Hf₂CrB₆ [P6/mmm, hexagonal] / r²SCAN / ħω_p (intraband, unscreened): 3.41 eV / smallest principal value of unscreened ħω_p: 3.35 eV / ħω of the lowest plasmon: 22.15 eV / solar absorptance of an opaque sample: 47 % / fraction of daylight transmitted by a 10-nm-thick film: 29 % / spectral width of the indefinite-permittivity range: 0.00 eV
Ti₂O₃ [Cm, monoclinic] / r2SCAN+U / m_e* (2° from [001]): 1.3 m_0 / electron effective mass along [010]: 2.0 m_0 / electron effective mass m* along a direction tilted 2° from the reciprocal axis a*: 2.4 m_0
CuMnS₂ [R3m, rhombohedral] / r²SCAN / maximum sphere-projected spin moment: 3.87 μB
DyZn₁₂ [I4/mmm, tetragonal] / r²SCAN / ρλ figure of merit along the worst transport axis: 20.1 ×10⁻¹⁶ Ω m²
NaMoO3F [P21/m] / r²SCAN / first-neighbor distance r(Mo–O): 1.69 angstrom / first-neighbor distance r(Mo–F): 2.12 angstrom / first-neighbor distance r(Na–F): 2.30 angstrom
Ba₆CuIn₂N [C2/m, monoclinic] / r²SCAN / magnetic moment per atom: 0.17 μ_B/atom
K₂HBr [Pnma, orthorhombic] / r2SCAN+rVV10 / energy above hull (E_hull): 19 meV per atom / cohesive energy E_c: 2.54 eV per atom / density: 2.30 g/cm^3
SmCoO₃ [Pnma, orthorhombic] / HSE (remark: 4f levels left out) / calculated direct gap E_g^dir: 3.03 eV
Ba₅Sb₅As₂ [C2/m, monoclinic] / r2SCAN+rVV10 / occupation n_4s per As atom: 1.8 / occupied As 4s band center relative to the Fermi level: -10.84 eV / occupation n_4p per As atom: 3.8 / occupied As 4p band center relative to the Fermi level: -3.14 eV
Er₂Al [Pnma, orthorhombic] / r²SCAN / ħω_p (intraband, unscreened): 2.62 eV / smallest principal value of unscreened ħω_p: 2.31 eV / ħω of the lowest plasmon: 13.45 eV / plasmonic quality factor −ε_1/ε_2 at 633 nm: 0.03 / solar absorptance of an opaque sample: 43 % / fraction of daylight transmitted by a 10-nm-thick film: 26 %
Ag₂SnSbS₄ [Pmn2₁, orthorhombic] / r2SCAN+rVV10 / density: 5.82 g/cm^3
Ca₂Pt₆GeP [Pmmn, orthorhombic] / r²SCAN / density of states at the Fermi level with spin-orbit coupling: 0.45 per eV per atom
Mg₃ZrIn₄ [I4/mmm, tetragonal] / r²SCAN / lightness in the CIE L*a*b* color space: 84 / CIE 1976 a* coordinate: -3 / CIELAB b*: -1 / colour coordinate C* (CIELAB): 3
Ba₂Ga₂SiO₇ [P2₁, monoclinic] / r²SCAN / splitting of the top two valence bands: 0.04 eV
Ca2Zn4AlGe3 [P-4m2] / r²SCAN / first-neighbor distance r(Zn–Ge): 2.42 angstrom / first-neighbor distance r(Zn–Al): 2.58 angstrom / first-neighbor distance r(Ca–Ge): 3.17 angstrom
V₆Cr₅Rh [Immm, orthorhombic] / r²SCAN / mean net atomic charge of V from Bader analysis: 0.58 e / mean net atomic charge of Cr from Bader analysis: -0.35 e / mean net atomic charge of Rh from Bader analysis: -1.75 e